PET-OMAD-S (machine-learned potential) run on CrB-type ScSi [Cmcm], +2% biaxial strain in the (100) plane finished: elastic strain energy = 8.871 meV/atom, average in-plane stress (tensile positive) = 4.016 GPa
MACE-MPA-0 (machine-learned potential) run on CsCuBr3 [I4/mmm], +1.6% uniaxial strain along [001] finished: elastic strain energy = 0.466 meV/atom, σ_uniaxial (tensile > 0) = 0.270 GPa